Within rev-vdW-DF2//r²SCAN+rVV10, the reaction O-[C6H12BO2]* + Hf(NMe2)4 → O-Hf(NMe2)3* + [C6H12BO2]NMe2 (Hf(NMe2)4 = tetrakis(dimethylamido)hafnium) at a full inhibitor layer of pinacolborane (bound by HBpin + H* → BC6H12O2* + H2; 3.3 per nm²) on a-HfO2 with an OH site density of 6.7 sites/nm² (cell footprint 1.19 nm²) (remark: not checked against measurements; from a constrained structure, not a true saddle; one patch of a glass that a learned potential made) is found to have a TS energy relative to separated reactants of 6.32 eV and an activation energy Ea referenced to the adsorbed state of 6.92 eV.
Within r²SCAN+rVV10, MoO2Cl2 adsorbed on a full inhibitor layer of 1,3-diisopropylimidazol-2-ylidene (bound by IiPr → C9H15N2* + ½ H2; 1.7 per nm²) on bare TiN(100) surface (cell footprint 1.78 nm²) (remark: its electronic state is in doubt) is found to have a closest Mo···N contact, Mo of the molecule to N of the surface of 2.15 Å, a closest O···Ti contact, O of the molecule to Ti of the surface of 1.89 Å, a z-position of the precursor Mo relative to the top heavy atom of the undisturbed layer of -2.5 Å and a sum of the Bader net atomic charges over the adsorbed molecule of -1.51 e.
Within transition-state theory on optB88-vdW//r²SCAN+rVV10, H2 adsorbed on a full inhibitor layer of (dimethylamino)trimethylsilane (bound by SiMe3(NMe2) → SiC5H14N* + ½ H2; 2.0 per nm²) on bare W(110) (1.48 nm² cell, gas at 10 Pa) (remark: r2SCAN+rVV10 missed its lab check on layers' densities and losses) is found to have a log10 θ_mol,eq (fractional, non-reactive) at 250 °C of -6.6.
Bis(ethylcyclopentadienyl)ruthenium adsorbed on a full inhibitor layer of (3-aminopropyl)triethoxysilane (bound by APTES + H* → SiC7H18NO2* + C2H6O; 0.7 per nm²) on methyl-functionalized amorphous SiO2 (model of SiOCH) with 2.8 Si-CH3/nm² and 1.4 OH/nm² (cell footprint 1.45 nm²) was studied in transition-state theory on r²SCAN+rVV10 (remark: not checked against measurements; one patch of a glass that a learned potential made; the slab may have a lower form; with estimated vibrations), where its Arrhenius activation energy for molecular desorption (250 °C) equals 0.70 eV, its log₁₀ of the Arrhenius prefactor for desorption of the intact molecule, in s⁻¹, at 250 °C equals 18.2, its base-10 logarithm of the rate constant for desorption of the intact molecule in s⁻¹ at 150 °C equals 9.9, its base-10 logarithm of the rate constant for desorption of the intact molecule in s⁻¹ at 250 °C equals 11.5 and its base-10 logarithm of the rate constant for desorption of the intact molecule in s⁻¹ at 350 °C equals 12.6.
Tricarbonyl(trimethylenemethane)ruthenium adsorbed on a full inhibitor layer of 1-hexene (bound by BuCHCH2 → C6H11* + ½ H2; 4.4 per nm²) on bare Ru(0001) slab (cell footprint 1.57 nm²) was studied in rev-vdW-DF2//r²SCAN+rVV10 (remark: not checked against measurements), where its molecular ΔE_ads (negative for binding) equals -0.44 eV.